[HSE06] V_O with 2 added H near the a-HfO₂/a-InGaZn₄O₇ interface, 1.8 Å into the a-InGaZn₄O₇ from interface 1 (remark: one site in one model; a lower structure may be missing; the passivant doesn't stay bonded at the defect; binding against interstitial H probably comes from the glass's unlike sites, not an attraction; not checked against measurements): binding energy (positive if bound) relative to 2 separate atoms of interstitial H 5.8 Å into the amorphous InGaZn4O7 (Fermi level at mid-gap of amorphous InGaZn4O7) = 0.68 eV